crystal, space group, functional, remark, mixing energy relative to Mg2TeO5 and Mg2MoO5 in the Cmcm structure [meV per atom]
MoMg4TeO10, "Amm2, #38", r2SCAN meta-GGA, doubtful: the cell and its end members may not have kept one structure, 2.850